{"compound": "InN", "space_group": "F-43m", "system": "(110) surface, 7.1 Å film", "method": "BLYP", "electron affinity [eV]": 4.4, "measured": "InN (P63mc): electron affinity 5.8 eV (approximate)"}
{"compound": "tetragonal GeSiO4", "space_group": "No. 113", "system": "(100) facet, 4.4 Å thick layer", "method": "PBEsol", "electron affinity [eV]": 4.2}
{"compound": "trigonal ZnCd2Te3", "space_group": "No. 156", "system": "(11-20) facet, 6.7 Å thick layer", "method": "PBE+D3(BJ)", "electron affinity [eV]": 3.6}
{"compound": "Bi6Sb2Se7S5", "system": "sheet", "method": "PBEsol+D3(BJ)", "remark": "doubtful", "electron affinity [eV]": 5.3}
{"compound": "rhombohedral Ga3In2As5", "space_group": "No. 160", "system": "(11-20) facet, 6.2 Å thick layer", "method": "r2SCAN+D3(BJ)", "electron affinity [eV]": 4.6}
{"compound": "Ga3TeSe2", "system": "sheet", "method": "r2SCAN", "electron affinity [eV]": 3.7}
{"compound": "rhombohedral MoAsF", "space_group": "No. 160", "system": "two-dimensional crystal, thickness of 3 layers", "method": "PBE+D3(BJ)", "remark": "doubtful", "electron affinity [eV]": 5.6}
{"compound": "rhombohedral ZnCdS2", "space_group": "No. 160", "system": "(11-20) facet, 8.0 Å thick layer", "method": "LDA", "electron affinity [eV]": 4.5}
{"compound": "HgZnS2", "space_group": "R3m", "system": "(11-20) surface, 4.0 Å film", "method": "HSE06@PBE", "electron affinity [eV]": 3.7}
{"compound": "beta-GaS", "space_group": "P63/mmc", "system": "sheet, 4 layers", "method": "r2SCAN+D3(BJ)", "electron affinity [eV]": 4.0}
{"compound": "tetragonal InAlTl2Se4", "space_group": "No. 121", "system": "(100) facet, 4.0 Å thick layer", "method": "rev-vdW-DF2", "electron affinity [eV]": 4.7}
{"compound": "rhombohedral SnPbS2", "space_group": "No. 166", "system": "(10-10) facet, 7.1 Å thick layer", "method": "LAK", "electron affinity [eV]": 3.9}
{"compound": "Ge2N2O", "space_group": "Cmc21", "system": "(010) surface, 8.8 Å film", "method": "PBE+D3(BJ)", "electron affinity [eV]": 5.0}
{"compound": "monoclinic Sn4SSe7", "space_group": "No. 6", "system": "two-dimensional crystal, thickness of 2 layers", "method": "HSE06", "remark": "doubtful", "electron affinity [eV]": 5.2}
{"compound": "monoclinic HfSeS", "space_group": "No. 8", "system": "two-dimensional crystal, thickness of 2 layers", "method": "PW91", "remark": "doubtful", "electron affinity [eV]": 5.1}
{"compound": "SnGeSeTe", "space_group": "Pm", "system": "sheet, 1 layer", "method": "HSE06@PBE", "remark": "doubtful", "electron affinity [eV]": 3.2}
{"compound": "P", "system": "Sb substituting for P in a sheet, 12.5% Sb", "method": "PBEsol", "remark": "doubtful", "electron affinity [eV]": 4.3}
{"compound": "monoclinic Ga3InAs3Sb", "space_group": "No. 8", "system": "(010) facet, 10.4 Å thick layer", "method": "r2SCAN", "electron affinity [eV]": 4.1}
{"compound": "monoclinic lead sesquioxide (Pb2O3)", "space_group": "No. 14", "system": "(010) facet, 11.5 Å thick layer", "method": "r2SCAN", "electron affinity [eV]": 4.2}
{"compound": "rhombohedral Zn2SSe", "space_group": "No. 160", "system": "(11-20) facet, 5.8 Å thick layer", "method": "HSEsol", "electron affinity [eV]": 3.5}
{"compound": "monoclinic hafnium titanate (HfTiO4)", "space_group": "No. 11", "system": "(010) facet, 3.8 Å thick layer", "method": "r2SCAN", "electron affinity [eV]": 3.3}
{"compound": "CdI2-type platinum diselenide", "system": "two-dimensional crystal, thickness of 2 layers", "method": "optB88-vdW", "electron affinity [eV]": 4.7}
{"compound": "cubic boron antimonide (BSb)", "space_group": "No. 216", "system": "(110) facet, 3.7 Å thick layer", "method": "RPBE", "electron affinity [eV]": 3.8}
{"compound": "CrI3", "system": "sheet", "method": "r2SCAN", "electron affinity [eV]": 4.4}